Calculated properties

| Compound | Symmetry | System | Method | Remark | Result |
|---|---|---|---|---|---|
| WHfN2 | P-6m2, No. 187 | under 8 GPa pressure | DFT (PBEsol) | - | average DOS within approximately ±0.2 eV of the Fermi level 0.323 states/eV per atom; average band velocity magnitude at E_F 2.905 10⁵ m/s |
| SnIn3Au4 | Pmm2, No. 25 | +1.5% isotropic strain within the (010) plane | DFT (PBEsol) | doubtful: the k-mesh, or the interpolation on it, may be too coarse | average DOS within approximately ±0.2 eV of the Fermi level 0.310 states/eV per atom |
| SnAgPtMn | F-43m, No. 216 | - | DFT (PBEsol) | - | average DOS within approximately ±0.2 eV of the Fermi level 0.377 states/eV per atom; average band velocity magnitude at E_F 6.319 10⁵ m/s; spin polarization near E_F -6.89 %; largest local magnetic moment (spin contribution) 3.678 Bohr magnetons |
| AuGa | Pnma | - | r2SCAN+rVV10 | - | average DOS within approximately ±0.2 eV of the Fermi level 0.220 states/eV per atom |
| V2SSe3 | P3m1, No. 156 | constrained to the Mo2SSe3 lattice | vdW-DF-cx | - | average DOS within approximately ±0.2 eV of the Fermi level 0.471 states/eV per atom; spin polarization near E_F -15.37 %; largest local magnetic moment (spin contribution) 0.798 Bohr magnetons |
| MoTiSi2 | Pmm2, No. 25 | -0.75% isotropic strain within the (001) plane | optB88-vdW | - | average DOS within approximately ±0.2 eV of the Fermi level 0.472 states/eV per atom; average band velocity magnitude at E_F 5.040 10⁵ m/s |
| SnWSSe3 | P3m1, No. 156 | - | DFT-LDA | - | average DOS within approximately ±0.2 eV of the Fermi level 0.381 states/eV per atom |
| Zn2PdTi | Fm-3m, No. 225 | [110] axis strained by +2.4%, remaining dimensions unchanged | AM05 | - | average DOS within approximately ±0.2 eV of the Fermi level 0.506 states/eV per atom; average band velocity magnitude at E_F 3.123 10⁵ m/s; ΔE vs. the undeformed cell 7.397 meV per atom; uniaxial stress (+ tensile, − compressive) 6.461 GPa |
| Co3Ge2 | P-6m2 | - | DFT (PBEsol) | - | average DOS within approximately ±0.2 eV of the Fermi level 0.935 states/eV per atom; spin polarization near E_F -30.75 %; Hill-averaged shear modulus G_H 74.15 GPa; Hill Young's modulus E_H 196.8 GPa; C11 295.1 GPa; C12 169.4 GPa |
| TaZrTe4 | P-3m1, No. 164 | [11-20] axis strained uniaxially by -1.5% | rev-vdW-DF2 | - | average DOS within approximately ±0.2 eV of the Fermi level 0.566 states/eV per atom |
| PdLi3 | I4/mmm, No. 139 | constrained to the Li3In lattice | PW91 | - | average DOS within approximately ±0.2 eV of the Fermi level 0.320 states/eV per atom; average band velocity magnitude at E_F 6.483 10⁵ m/s |
| cubic Laves phase Ir2Sr | - | biaxially strained by +2% in the (001) plane, cell otherwise fixed | SCAN | - | average DOS within approximately ±0.2 eV of the Fermi level 1.073 states/eV per atom |